First-principles data

- Ge$_8$Se$_3$STe$_4$, two-dimensional crystal: rMS-RPBEl (remark: doubtful) valence band maximum below the vacuum level 4.00 eV
- MgCdPbHgSe$_4$ [I-4]: DFT (LDA) (remark: doubtful: the cell and its end members may not have kept one structure) mixing energy relative to MgCd$_2$HgSe$_4$ and MgPb$_2$HgSe$_4$ in the I-42m structure 3.134 meV/atom
- Mg9Si5 [P63/m]: BEEF-vdW heat of formation -0.09 eV/atom
- In$_3$AlSbP$_2$As [Ima2]: DFT-r2SCAN mean separation ⟨d⟩ between antimony and its 4 closest neighbors 2.718 angstrom
- Ca3AuSn3Ge2 [P31m]: DFT-r2SCAN density of states N(E) averaged over approximately E$_F$ ± 0.4 eV 0.375 states/eV per atom
- Ti$_2$TaMo$_6$ intermetallic [C2/m], (010) face, 13.2 Å thick layer: rMS-RPBEl (remark: doubtful: it includes the strain energy of another functional's geometry) surface energy per unit area 2.84 J m⁻²
- calcium zinc aluminum germanide Ca$_3$ZnAl$_3$Ge$_2$ [P-62m], neutral Zn$_{\mathrm{Ge}}$, supercell size: 27 atoms: DFT-r2SCAN avg. 1NN radial relaxation around the defect (+ outward, − inward) -0.010 angstrom, maximum atomic displacement in the host lattice 0.051 angstrom
- Sc$_4$RhPd$_2$Ag intermetallic [R-3m], (10-10) face, 4.0 Å thick layer: DFT-r2SCAN surface energy per unit area 1.47 J m⁻²
- α-nickel molybdate, Mn$_{\mathrm{Ni}}$ (site 1 of 2), 1 of 4 replaced: DFT (LDA) (remark: doubtful) calculated largest E$_g$ near the Fermi energy 0.265 eV [measured: undoped NiMoO4 (C2/m): optical gap = 2.81 eV (powder, UV-Vis diffuse reflectance)]
- AgP3O8 [C2/m], (110) surface, 8.2 Å film: DFT-PBEsol E$_{vac}$ − E$_{CBM}$ 3.23 eV
- yttrium scandium antimonide Y$_4$ScSb$_5$, (100)-oriented film, slab thickness ca. 14 Å, Miller indices {310} referred to the underlying cubic lattice: N12 density of states N(E) averaged over approximately E$_F$ ± 0.2 eV 0.209 states/eV per atom
- Ga$_2$Al$_2$B$_3$P$_7$ [Cm], neutral Ga$_{\mathrm{Al}}$ (site 1 of 2), 42-atom supercell, referenced to the pure elements: PET-OMat-S (machine-learned potential) E$_f$ 0.36 eV
- strontium vanadium aluminum sulfide SrVAlS$_4$ [P4/nbm]: PET-OMat-S (machine-learned potential) heat of formation -1.25 eV/atom
- Co3C2Se2O10 [C2/m], Fe substituting for Co (site 1 of 2), 1 in 6: DFT-PBEsol total spin magnetic moment of the cell 19 Bohr magnetons, largest local spin magnetic moment μ$_{spin}$ 3.564 Bohr magnetons
- Mg$_2$ZnS$_2$Se [I4mm]: DFT-PBEsol cell volume per atom 17.8 A^3/atom
- Zr$_2$AuAg intermetallic [I4/mmm], Cd$_{\mathrm{Au}}$, 1 of 8 replaced: DFT-PBEsol density of states N(E) averaged over approximately E$_F$ ± 0.4 eV 0.915 states/eV per atom